Cs3TbF6 (space group Fm-3m) by r2SCAN meta-GGA => largest on-site spin moment 5.863 μ_B
RuCaSrBaO₆ (space group F4̄3m, #216) by r2SCAN meta-GGA (remark: not the ground state) => theoretical band gap 0.00 eV
La₆Sb₃PSe₂ (space group C2/m, #12) by DFT (PBEsol) (remark: without LO-TO splitting) => highest-frequency Γ mode without LO–TO splitting 226 cm^-1
Co₅Ta (space group Cmmm, #65), FM ordering by r2SCAN meta-GGA => theoretical band gap 0.00 eV